- unsupported 8-cation-layer HfO₂ (112) slab cleaved from the tetragonal P42/nmc phase, HCl adsorbed on both surfaces at 1 per 36 Å² each, indexed to lattice parameters 3.6, 3.6 and 5.2 Å: PBEsol on r2SCAN+rVV10 geometries (remark: not checked against measurements) energy of the parent bulk crystal relative to the bulk monoclinic (P21/c) phase 134.8 meV per cation
- a free-standing (011) film of 8 cation layers cut from polar orthorhombic (Pca21) Hf0.5Zr0.5O2, polar axis c, Hf and Zr in alternate planes, with 5 H2O taken up on each face per 37 Å² cell: r2SCAN on r2SCAN+rVV10 geometries (remark: not checked against measurements) energy of the parent bulk crystal relative to the bulk monoclinic (P21/c) phase 54.6 meV per cation
- substrate-free ZrO₂ film with a thickness of 5 cation layers, cut parallel to the (111) plane of the polar Pca21 crystal, bare slab, in-plane cell relaxed, areas taken before relaxation, polar axis [001]: one-shot HSE06 on r2SCAN+rVV10 orbitals and geometries (remark: not checked against measurements) energy of the parent bulk crystal relative to the bulk monoclinic (P21/c) phase 62.4 meV per cation